Simulation summary

When an Y_Sc center in ScRhGe (Pnma) (1 out of 8) is calculated with PBEsol, the substitution energy is 0.16 eV.